Simulation summary

r²SCAN+rVV10 predicts that single Ru adatom on a free-standing pristine GaSe monolayer (at its final position after adsorption) has a net Bader charge of Ru of 0.22 e, a μ_Ru (Hirshfeld) of 1.76 μ_B, a net spin moment of 2 μ_B and a shortest Ru-Se distance of 2.55 Å.
r²SCAN on r²SCAN+rVV10 geometries predicts that a surface Ru atom (bonded to 9 Ru, and to Hf of the adsorbate; 1.2 Å below the adsorbate-free surface's top heavy atom) beside the adsorbed product of the step HfCl4 → HfCl3* + Cl* on Ru(0001)-p(2×2)-O (θ = 1/4, hcp sites) (adsorption density 0.99 nm⁻²) (remark: the product may have lower forms) has a ground-state QTAIM charge of Ru of -0.27 e and a Bader atomic charge q(Ru) in the core-hole final state, hole charge counted of -0.54 e.
r²SCAN on r²SCAN+rVV10 geometries gives a surface Ru atom (bonded to 6 Al and 4 Ru, and to Cl and Hf of the adsorbate; 0.2 Å above the adsorbate-free surface's top heavy atom) beside reacted HfCl4 (split into Cl3Hf (on Al and Ru) and Cl (on Al and Ru)) on clean RuAl(110) surface (adsorption density 1.00 nm⁻²) (remark: other products may be lower) a ground-state QTAIM charge of Ru of -1.60 e and a Bader atomic charge q(Ru) in the core-hole final state, hole charge counted of -1.44 e.
r²SCAN predicts that interstitial Ru in a-SiCN:H with 39 at.% H (defect charge 0, ensemble average over cells) (remark: the glass is a bond-switching model; an electronic state is unsure; a saddle is unconfirmed) has a Ru Bader charge, transition-state configuration of migration of -0.01 e, a total magnetization at the diffusion saddle point of 0 μ_B, a nearest-neighbor distance of Ru at the transition state of migration of 1.56 Å and a strain energy of the amorphous host at the migration saddle point of 6.51 eV.
r²SCAN predicts that an extra Ru atom in amorphous Cu50Ta50 (relaxed from the largest voids, mean over sites) (remark: a learned potential made the glass) has a QB(Ru), relaxed site of -0.94 e, a Bader volume of Ru at its equilibrium site of 17.7 Å³, a magnetic moment of Ru at rest of 0.0 μ_B and a dNN of Ru at its relaxed site of 2.42 Å.
r²SCAN on r²SCAN+rVV10 geometries gives a Ru atom (in a molecule with no bond to the surface; bonded to 10 C) of intact adsorbed Ru(EtCp)2 on bare NiAl(110) (coverage 1.08 per nm²) a ground-state QTAIM charge of Ru of 0.56 e.
r²SCAN gives interstitial Ru in amorphous HfSiO4 (defect charge 0, ensemble average over cells) (remark: a learned potential made the glass; an electronic state is unsure) a Ru Bader charge, transition-state configuration of migration of 0.28 e, a total magnetization at the diffusion saddle point of 2 μ_B, a nearest-neighbor distance of Ru at the transition state of migration of 2.16 Å and a strain energy of the amorphous host at the migration saddle point of 1.32 eV.
r²SCAN on r²SCAN+rVV10 geometries gives a Ru atom (bonded to 4 O, and to 2 O of the surface) of intact adsorbed RuO4 on bare amorphous InGaZnO4 substrate (adsorption density 0.86 nm⁻²) (remark: one small patch, and a learned potential made the glass; less sure, as electrons probably drifted into a level that the hole pulls down) a Bader atomic charge q(Ru) in the core-hole final state, hole charge counted of 1.70 e and a Bader electrons gained by the adsorbate upon core-hole creation (overestimates the charge transfer) of 0.84.